DFT results

harmonic transition-state theory on rev-vdW-DF2 gives the reaction Mo(CH2CHCH2)Cp(CO)2* → Mo(cyclo[CCHCHCHCH])(CH2CHCH2)(CO)2* + H* on Mo(110) precovered with 1.1 (Cp) per nm² (surface cell area 1.75 nm²) (remark: this method missed its lab check on clean surfaces' barriers; may be too fast, as any rise to the separated fragments isn't counted) a decadic logarithm of the reactive sticking coefficient at 300 °C in the absence of blocking by the layer of 0.0.
r2SCAN-D4//ωB97X-D3(BJ) gives the gas-phase dissociative ionization e⁻ + Ir(OH)3 → Ir(OH)2 + OH⁺ + 2 e⁻ (remark: not checked against measurements; a ground state's spin is unsure) an Eth (thermochemical, 0 K) of 16.32 eV.
r2SCAN-D4/SMD//B3LYP-D4 with 12 explicit outer waters gives the aqueous half-reaction [Ge(OH)3(H2O)2]⁺ + 2 H⁺ + 2 e⁻ ⇌ [Ge(OH)(H2O)2]⁺ + 2 H2O (remark: the method's mean absolute error on like measurements is 0.30 V) a standard-state reduction potential referenced to SHE of -0.34 V.
r²SCAN gives Si on Hf's site next to Zr on Hf's site in monoclinic HfO2 (P21/c) (charge 0, C1 symmetry, atom: the defect's Si, with 4 O as neighbours) (remark: the structure may be metastable in r2SCAN) an Einstein frequency along the stiffest axis (all other atoms fixed) of 623 1/cm, a second-highest vibrational wavenumber from the single-atom partial Hessian (all other atoms frozen) of 599 1/cm and a lowest vibrational wavenumber from the single-atom partial Hessian (all other atoms frozen) of 499 1/cm.
PBEsol predicts that an ordered alloy formed by replacing 1 out of every 16 Si atoms with As in silicon (Fd-3m, cubic) (F-43m Si15As cell, zero net charge, [111] tensile loading, transverse and shear stresses relaxed) has a true axial stress σt under 15% tensile strain of 16.9 GPa, a true axial stress σt under 17.5% tensile strain of 17.4 GPa, a true axial stress σt under 20% tensile strain of 17.3 GPa, a true axial stress σt under 21.2% tensile strain of 17.2 GPa and a true axial stress σt under 22.5% tensile strain of 16.3 GPa.
r2SCAN+rVV10 gives NF3 on an a-SiO2 surface with an OH density of 4.1 nm⁻² (coverage 0.69 per nm², reacted: split into NOF (with O from the surface, unbound) and 2 × F (on Si), 2 F-N bonds opened) (remark: this method missed its lab check; one small patch, and a learned potential made the glass; the surface is metastable, as it has a lower form; other products may be lower) a ΔE_ads, reactive, from the gas phase (exothermic < 0) of -4.55 eV.
scalar-relativistic MP2 predicts that a pair of neutral Cl and Tc atoms in vacuum (lowest-lying state found, central collision (b = 0), energy in the centre-of-mass frame) (remark: not checked against measurements) has a distance of closest approach r0 at E = 1000 eV of 0.551 Å and a distance of closest approach r0 at E = 3000 eV of 0.377 Å.
HSE06 on r2SCAN geometries gives an O atom (bonded to 2 In and 1 Ga; to 3 In and 1 Ga without the defect; 2.85 Å from the defect) at an O vacancy (charge 0; the missing O was bonded to 2 In and 1 Ga; nearest metals Ga at 1.6 Å, In at 2.0 Å, In at 2.2 Å, Ga at 3.0 Å and In at 3.5 Å) in amorphous ternary oxide containing indium and gallium in a mole ratio of 3 to 1 (remark: such values missed their lab check; a learned potential made the glass) a ¹⁷O quadrupole coupling constant (C_Q) of 3.57 MHz.
PBEsol predicts that the band of the symmetric B-Cl stretch of Cl bonded to B and Ru (mixed with the motion of the slab's own bonds; skeletal bend at Ru bonded to B, Cl and 9 Ru; one mode per cell) at the reacting site after the step BCl3 → BCl2* + Cl* on bare (0001)-oriented Ru (cell area 1.0 nm²) (remark: the product may have lower forms) has a mean length of the bonds involved in the stretch of 1.876 Å.
ωB97M-V//ωB97X-D3(BJ) gives the reactant complex of the gas-phase oxidative addition Ru(C2H5)Cp(CO) + SiH2Cl2 → Ru(SiH2Cl)(C2H5)CpCl(CO) (singlet state) (remark: not checked against measurements) a H(298 K) − ΣH(free reactants, 298 K) of -114.2 kJ/mol.
CCSD(T)//ωB97X-D3(BJ) gives the gas-phase dissociative ionization e⁻ + GaMe(iPr) → GaMe⁺ + iPr + 2 e⁻ (remark: not checked against measurements) an Eth (thermochemical, 0 K) of 8.92 eV.
scalar-relativistic PBE0 predicts that a pair of neutral P and Br atoms in vacuum (unrestricted formalism, lowest electronic state obtained) (remark: unlike r2SCAN's) has a number of spin-up minus spin-down electrons with the atoms 0.6 Å apart of 2.